## amorphous InGaZnO4 generated with a cooling rate of 270 K/ps, O vacancy (charge +1; the missing O was bonded to 1 In, 1 Ga and 2 Zn; nearest metals Ga at 1.9 Å, In at 2.2 Å, Zn at 2.4 Å, Zn at 2.6 Å and Ga at 3.4 Å)
HSE06 on r²SCAN geometries results
remark: not checked against measurements; a learned potential made the glass; this form is never the stable one in HSE06
square root of the second central moment of the full EPR spectrum due to In, Ga and H hyperfine interactions: 92.1 mT
rms EPR linewidth ΔB_rms (whole pattern, In, Ga and H hyperfine structure, top-contributing nucleus left out): 40.2 mT
fractional spin participation ratio in a supercell of approximately 170 atoms: 0.034

## a-In-Ga-O (cation ratio In:Ga = 1:2), O vacancy (charge +1; the missing O was bonded to 1 In and 2 Ga; nearest metals Ga at 1.7 Å, In at 1.9 Å, Ga at 2.3 Å, In at 2.7 Å and Ga at 3.5 Å)
DFT (r2SCAN) results
remark: not checked against measurements; a learned potential made the glass; this form is never the stable one in HSE06
square root of the second central moment of the full EPR spectrum due to In, Ga and H hyperfine interactions: 135.9 mT
rms EPR linewidth ΔB_rms (whole pattern, In, Ga and H hyperfine structure, top-contributing nucleus left out): 84.1 mT
fractional spin participation ratio in a supercell of approximately 180 atoms: 0.037

## amorphous In-Ga-Zn oxide (In:Ga:Zn = 3:1:1), O vacancy (charge +1; the missing O was bonded to 2 In and 1 Ga; nearest metals Ga at 1.8 Å, In at 2.0 Å, In at 2.9 Å, In at 3.3 Å and Zn at 3.3 Å)
DFT (r2SCAN) results
remark: not checked against measurements; a learned potential made the glass; this form is never the stable one in HSE06
square root of the second central moment of the full EPR spectrum due to In, Ga and H hyperfine interactions: 209.7 mT
rms EPR linewidth ΔB_rms (whole pattern, In, Ga and H hyperfine structure, top-contributing nucleus left out): 47.1 mT
fractional spin participation ratio in a supercell of approximately 170 atoms: 0.057

## amorphous Ga2O3, O vacancy (charge +1; the missing O was bonded to 3 Ga; nearest metals Ga at 1.7 Å, Ga at 2.1 Å, Ga at 2.4 Å, Ga at 3.2 Å and Ga at 3.4 Å)
HSE06 on r²SCAN geometries results
remark: not checked against measurements; a learned potential made the glass; this form is never the stable one in HSE06
square root of the second central moment of the full EPR spectrum due to In, Ga and H hyperfine interactions: 149.8 mT
rms EPR linewidth ΔB_rms (whole pattern, In, Ga and H hyperfine structure, top-contributing nucleus left out): 7.4 mT
fractional spin participation ratio in a supercell of approximately 180 atoms: 0.019

## a-Ga-Zn-O (cation ratio Ga:Zn = 1:1), interstitial H (charge 0; as H on metal; nearest metals Zn at 1.7 Å, Zn at 1.8 Å, Ga at 3.2 Å, Ga at 3.3 Å and Ga at 3.3 Å)
LAK on r²SCAN geometries results
remark: not checked against measurements; a learned potential made the glass; the structure isn't a minimum in HSE06; this form is never the stable one in HSE06
square root of the second central moment of the full EPR spectrum due to In, Ga and H hyperfine interactions: 12.8 mT
rms EPR linewidth ΔB_rms (whole pattern, In, Ga and H hyperfine structure, top-contributing nucleus left out): 1.7 mT
fractional spin participation ratio in a supercell of approximately 160 atoms: 0.058

## a-Ga-Zn-O (cation ratio Ga:Zn = 1:2), interstitial H (charge 0; as H on metal; nearest metals Zn at 1.9 Å, Zn at 1.9 Å, Zn at 2.8 Å, Ga at 2.9 Å and Ga at 3.4 Å)
LAK on r²SCAN geometries results
remark: not checked against measurements; a learned potential made the glass; the structure isn't a minimum in HSE06; this form is never the stable one in HSE06
square root of the second central moment of the full EPR spectrum due to In, Ga and H hyperfine interactions: 16.2 mT
rms EPR linewidth ΔB_rms (whole pattern, In, Ga and H hyperfine structure, top-contributing nucleus left out): 1.0 mT
fractional spin participation ratio in a supercell of approximately 160 atoms: 0.038

## a-Ga-Zn-O (cation ratio Ga:Zn = 5:1), O vacancy holding two H (charge +1; as H2; the missing O was bonded to 3 Ga; nearest metals Ga at 1.7 Å, Ga at 2.6 Å, Ga at 2.8 Å, Ga at 2.9 Å and Ga at 3.4 Å)
HSE06 on r²SCAN geometries results
remark: not checked against measurements; a learned potential made the glass; this form is never the stable one in HSE06
square root of the second central moment of the full EPR spectrum due to In, Ga and H hyperfine interactions: 165.1 mT
rms EPR linewidth ΔB_rms (whole pattern, In, Ga and H hyperfine structure, top-contributing nucleus left out): 3.9 mT
fractional spin participation ratio in a supercell of approximately 170 atoms: 0.017

## amorphous In-Ga-Zn-O (In:Ga:Zn = 1:3:6), O vacancy (charge +1; the missing O was bonded to 2 Ga and 1 Zn; nearest metals Ga at 1.8 Å, Zn at 2.2 Å, Ga at 2.3 Å, Zn at 3.1 Å and Ga at 3.1 Å)
LAK on r²SCAN geometries results
remark: not checked against measurements; a learned potential made the glass; it may ionize in a larger cell; this form is never the stable one in HSE06
square root of the second central moment of the full EPR spectrum due to In, Ga and H hyperfine interactions: 110.7 mT
rms EPR linewidth ΔB_rms (whole pattern, In, Ga and H hyperfine structure, top-contributing nucleus left out): 5.5 mT
fractional spin participation ratio in a supercell of approximately 150 atoms: 0.034